DFT results

At the transition-state theory on rev-vdW-DF2 level, a single Cl adatom on the clean (0001) surface of α-quartz SiO2, reconstructed into siloxane bridges (remark: the same calculation in r2SCAN+rVV10 missed its lab check on barriers; the prefactor is assumed, and may be tenfold off) shows a rate per path of hopping in the second easiest direction (25 °C) of 1.5e+11 s⁻¹.
According to RPBE ΔSCF on r2SCAN+rVV10 geometries, a C atom (bonded to H and 2 C, and to Ru of the surface; one of 4 alike) of intact adsorbed aniline on bare RuAl(110) surface (1.00 nm⁻² coverage) (remark: not checked against measurements) has a core-level C 1s binding-energy shift (relative to C bonded to H and 2 C in gaseous aniline, a mean over 4 such atoms, after adding the adsorbate-free surface's work function) of -0.97 eV.
At the HSE06 on r2SCAN geometries level, a Zn atom (bonded to 4 O; 2.54 Å from the defect) at interstitial H (charge -1; as a hydroxyl; nearest metals Zn at 2.4 Å, Zn at 2.5 Å, Ga at 2.6 Å, Zn at 2.7 Å and Ga at 3.2 Å) in amorphous gallium zinc oxide with an atomic Ga:Zn ratio of 1:2 (remark: such values missed their lab check; a learned potential made the glass; the structure isn't a minimum in HSE06; metals trap two of the electrons, and in HSE06 such forms are almost never as stable as charge +1; includes a lasting rearrangement of the glass) shows a quadrupole coupling C_Q of ⁶⁷Zn of -35.7 MHz.
According to r2SCAN meta-GGA, one impact of a neutral 25 eV Br atom on p(2×2)-reconstructed clean Si(100) with buckled dimers (incidence: normal, aim offset: 0.1 Å from the highest Si, impact parameters: 0.10 Å (Si, top) and 1.82 Å (Si, 1.4 Å below top), slab: 0 K) (remark: not checked against measurements; not converged with the k-mesh; one trajectory, not a mean) has a lasting energy change (of the relaxed slab holding the Br and whatever left it, at rest, over the untouched slab and the free projectile) of 2.33 eV.
According to r2SCAN with semicore states, an O atom (bonded to 2 In and 1 Zn at 1.92 to 2.14 Å) in amorphous In-Ga-Zn oxide (In:Ga:Zn = 2:1:2) (defect-free, quenched sample 6) (remark: such values missed their lab check; a learned potential made the glass) has a quadrupole coupling C_Q of ¹⁷O of 4.50 MHz.
According to rev-vdW-DF2//r2SCAN+rVV10, the reaction O-H* + In(NMe2)3 → O-In(NMe2)2* + HNMe2 (first ligand exchange) on hydroxyl-terminated β-Ga2O3(010), 5.8 terminal OH and 5.8 bridging OH per nm² (surface supercell of 1.37 nm²) (remark: r2SCAN+rVV10 missed its lab check on barriers; a barrierless path may exist) has a transition-state energy (relative to the separated reactants) of -1.60 eV and a reverse barrier (from the adsorbed products) of 0.04 eV.
At the r2SCAN meta-GGA level, substitutional scandium on the carbon site in 4H-CSi (4H polytype, Sc on the hexagonal C site and relaxed off it, q = +3, 2 unpaired electrons, resembling an interstitial next to a vacancy) shows a distance from Sc to C (the 2 nearest C among the neighbors of Sc and of its starting site) of 2.18 Å, a stretching force constant between Sc and C (the 2 nearest C among the neighbors of Sc and of its starting site) of 7.8 eV/Å², a distance from Sc to Si (the nearest Si among the neighbors of Sc and of its starting site) of 2.32 Å, a stretching force constant between Sc and Si (the nearest Si among the neighbors of Sc and of its starting site) of 13.7 eV/Å², a distance from Sc to Si (the 2nd to 3rd nearest Si among the neighbors of Sc and of its starting site) of 2.43 Å and a stretching force constant between Sc and Si (the 2nd to 3rd nearest Si among the neighbors of Sc and of its starting site) of 10.5 eV/Å².
At the r2SCAN molecular dynamics level, a recoiling Mg atom in MgO [Fm-3m] (bonded to 6 O, 184-atom cell at 0 K, kicked along [-1 0.09 0.76], 37° from pointing at a bonded neighbour, on a line that passes 0.5 Å from the Mg atom 2.9 Å ahead, one trajectory after a recoil of 74 eV) shows a distance of the struck atom from its site (at 33.83 fs) of 2.72 Å.